Computed values

r2SCAN+U predicts that In2CrVO6 (No. 146) has an average net Bader charge per In atom of 1.95 e, an average net Bader charge per Cr atom of 1.88 e, an average net Bader charge per V atom of 1.97 e and an average net Bader charge per O atom of -1.29 e. DFT (r2SCAN) gives Zr2ZnAl (No. 123) an average net Bader charge per Zr atom of 0.88 e, an average net Bader charge per Zn atom of -0.98 e and an average net Bader charge per Al atom of -0.77 e.